Computed values

Ca₂Mn₂C₃ (calcium manganese carbide) (space group #12) / r²SCAN / atomic volume 13.2 Å3/atom
SrAgTeF (space group P4/nmm) / r²SCAN / atomic volume 22.8 Å3/atom
intermetallic Fe₃Pd₄Cu (space group #123) / r²SCAN / atomic volume 13.6 Å3/atom
DyTi2Ir2 (space group I4/mmm) / r²SCAN / atomic volume 19.1 Å3/atom